Computed values

* O-precovered Ru(0001) (0.25 ML, hcp sites, 2×2), surface Ru atom (bonded to 9 Ru, and to O of the adsorbate; 1.2 Å below the adsorbate-free surface's top heavy atom) beside intact adsorbed BuOH, coverage 0.99 × 10¹⁴ cm⁻²: r²SCAN on r²SCAN+rVV10 geometries ground-state partial charge on Ru from Bader analysis 0.14 e, QTAIM charge of Ru in the presence of the core hole, including the hole's charge -0.15 e
* bare RuAl (110) substrate, surface Ru atom (bonded to H, 6 Al and 4 Ru; level with the adsorbate-free surface's top heavy atom; one of 2 alike) beside reacted HI (split into I (on Ru) and H (on Ru)), coverage 1.00 × 10¹⁴ cm⁻²: r²SCAN on r²SCAN+rVV10 geometries (remark: other products may be lower) ground-state partial charge on Ru from Bader analysis -1.60 e, QTAIM charge of Ru in the presence of the core hole, including the hole's charge -1.47 e